DFT results

compound & system & theory & remark & reaction energy for initial slab + free projectile → relaxed slab + outgoing species at rest [eV] \\
\hline
reconstructed variant of F-bearing amorphous SiO$_{2}$ & one impact of a neutral 35 eV Ar atom, polar angle 0°, aim 0.1 Å from highest Si, trajectory clearing F at 0.8 Å above the top by 0.89 Å and Si at 0.4 Å below the top by 0.10 Å, T$_{slab}$ = 0 K & RPBE on r²SCAN geometries & not checked against measurements; one trajectory, not a mean; a learned potential made the glass & 3.66 \\
GaN(0001) with θ(Cl) = 3/4 ML, 1 ML being one per top Ga & one impact of a neutral 50 eV Ar atom, normal-incidence trajectory aimed 0.1 Å off the highest atom (Cl), 0.13 Å from Cl at height 2.1 Å above the top and 0.40 Å from top-level Ga, slab at 0 K & RPBE on r²SCAN geometries & not checked against measurements; one trajectory, not a mean & 2.81 \\
initially bare TiN(100), after adding 8.4 Cl per nm² & one impact of a neutral 25 eV Ar atom, normal-incidence trajectory, lateral offset 1.36 Å from Cl (2.2 Å above top) and 1.01 Å from N (0.3 Å below top), T = 0 K & r²SCAN+rVV10 on r²SCAN geometries & not checked against measurements; one trajectory, not a mean & 0.89 \\